Computed values

compound & space group & system & functional & remark & result \\
\hline
amorphous In-Ga oxide (In:Ga = 3:1) & - & O atom (bonded to 4 In at 2.10 to 2.27 Å), defect-free, quenched sample 8 & HSE06 on r2SCAN geometries & such values missed their lab check; a learned potential made the glass & NQCC C_Q for ¹⁷O 2.20 MHz \\
inward diffusion of F at the Al-terminated θ-CuAl2(001) surface & - & the most weakly bound atom of an adsorbed layer of 5.5 F atoms/nm² (4 per cell), with the others left on the surface, from its most stable site on the surface to that up to 2.15 Å deep & r2SCAN+rVV10 + harmonic transition-state theory on rescaled rev-vdW-DF2 geometries and vibrations & not checked against measurements; the saddle leads to a state with another adatom moved & rate constant at 200 °C expressed as log₁₀(k/s⁻¹) -9.0; rate constant at 300 °C expressed as log₁₀(k/s⁻¹) -5.3; rate constant at 400 °C expressed as log₁₀(k/s⁻¹) -2.6 \\
α-Al$_2$O$_3$ & - & Mg$_{Al}$-Mg$_{Al}$, charge -1, spin 1/2, about C1 symmetry, nucleus: Al with 6 O at 1.83 to 1.95 Å, 1.95 Å from the atom with the most spin & hybrid DFT (HSE06) & - & ²⁷Al C$_Q$ 2.45 MHz; η$_{EFG}$ 0.69; atomic spin population (Voronoi partitioning) -0.006 electrons; net s-electron spin within the atom's projector augmented-wave sphere -0.002 electrons; p contribution to the site's PAW-sphere spin magnetisation -0.003 electrons; d contribution to the site's PAW-sphere spin magnetisation -0.002 electrons \\
cubic In$_2$O$_3$ & - & F$_{i}$-Hf$_{In}$, charge +1, spin 1/2, on the In site with 6 O at a mean 2.19 Å, about C1 symmetry, nucleus: F with 1 Hf at 2.07 Å, 1 In at 2.17 Å and 1 O at 2.23 Å, part of the defect, 2.23 Å from the atom with the most spin & DD-PBE0 on HSE06 geometries & a lower, rearranged state exists & ¹⁹F isotropic hyperfine interaction A$_{iso}$ 148 MHz; anisotropic ¹⁹F hyperfine constant b (A∥ = a + 2b) 146 MHz; atomic spin population (Voronoi partitioning) 0.070 electrons \\
WO$_2$Cl$_2$* → WO$_2$Cl* + Cl* on W-precovered, Si-terminated tetragonal WSi$_2$(112) (18.5 W/nm²) & - & 1.24 nm² cell & harmonic transition-state theory on optB88-vdW//rev-vdW-DF2 & the same calculation in rev-vdW-DF2 missed its lab check on clean surfaces' barriers; the surface itself rearranges; an adsorbed state may be short-lived; it may split as it lands; the layer is metastable; may be too fast, as any rise to the separated fragments isn't counted & log10 of the forward rate constant in s⁻¹ at 200 °C 9.1; log10 of the forward rate constant in s⁻¹ at 300 °C 9.8; log10 of the forward rate constant in s⁻¹ at 400 °C 10.3 \\
amorphous Ga-Zn oxide (Ga:Zn = 1:1) & - & O atom (bonded to 1 Ga and 3 Zn; to 2 Ga and 2 Zn without the defect; 4.00 Å from the defect) at an O vacancy with one H 3.9 Å away (charge -1; as H on metal; the missing O was bonded to 3 Ga; the metals nearest to the vacant site are Ga at 1.3 Å, Ga at 1.5 Å, Zn at 1.8 Å, Zn at 3.2 Å and Zn at 3.3 Å) & HSE06 on r2SCAN geometries & such values missed their lab check; a learned potential made the glass; metals trap two of the electrons; the sign means little, as η is near 1 & NQCC C_Q for ¹⁷O -2.64 MHz \\
amorphous ZrF$_4$ & - & reaction ZrBr* + 3 F* → Zr vacancy + ZrF3Br(g) at a top Zr atom (originally bonded to 6 F), 1.39 nm² cell & ωB97M-V//r2SCAN+rVV10 & not checked against measurements; one site of one small amorphous model & E$_{des}$ of the etch product 2.90 eV \\
ordered Mg$_{0.5}$Zn$_{0.5}$O & Pmc2$_1$ & point defect Ni$_{Zn}$, an ordered alloy & DD-RSH-CAM & this charge state isn't settled & shortest Ni–O bond length, q = +4 1.81 Å; magnitude of the Ni displacement from its lattice site for defect charge +4 0.20 Å; shortest Ni–O bond length, q = +2 1.85 Å; magnitude of the Ni displacement from its lattice site for defect charge +2 0.02 Å; shortest Ni–O bond length, q = +1 1.85 Å; magnitude of the Ni displacement from its lattice site for defect charge +1 0.00 Å \\
Si(100)-(2×1):H (one H per dimer atom) & - & reaction Si-H* + La(iPrCp)3 → Si-La(iPrCp)2* + iPrCpH (ligand exchange on a hydrogen-ended surface), 1.18 nm² cell & HSE06-D3(BJ)//r2SCAN+rVV10 & its k-points omit Γ, so the gap may be too wide & calculated E$_{gap}$ (thin slab, incl. surface states, before reaction) 2.12 eV; highest occupied level of the slab relative to the vacuum level before the reaction -5.50 eV; vacuum-referenced LUMO level of the slab prior to the reaction -3.38 eV; calculated E$_{LUMO}$ − E$_{HOMO}$ of the thin slab after the step (surface states counted, any volatile product removed) 2.01 eV; top of the slab's occupied states referenced to vacuum after the step once any gaseous product has left -4.72 eV; vacuum-referenced LUMO level of the slab after the step and desorption of any gaseous product -2.71 eV \\
(La, F)-codoped Pbcn Hf$_{0.5}$Zr$_{0.5}$O$_2$ with 3.12% of the cations replaced by La and 1.56% of the anions by F & - & stress-free, one quasi-random Zr16Hf15LaO63F cell & r2SCAN+rVV10 & - & CN_eff(O) 2.9; average bond length of O 2.091 Å; CN_eff(F) 2.6; average bond length of F 2.235 Å \\
substitutional Sn at a top-layer Al site of the Al-terminated NiAl(100) surface & - & - & BEEF-vdW on rescaled rev-vdW-DF2 geometries & the same calculation in rev-vdW-DF2 missed its lab check on pure metals; the clean slab may be magnetic & substitution energy referenced to solid α-Sn and solid Al -0.27 eV \\
ordered Hf$_{0.5}$Zr$_{0.5}$O$_2$ & Pc & point defect Ta$_{Hf}$, net spin 2 μB at charge -1 and 1 μB at charge -2 & HISS & one charge is never the lowest (negative U) & offset ΔQ of the potential energy curve minima for charge states -1 and -2 8.10 amu^½ Å; maximum displacement of any atom between the q = -1 and q = -2 geometries 0.53 Å \\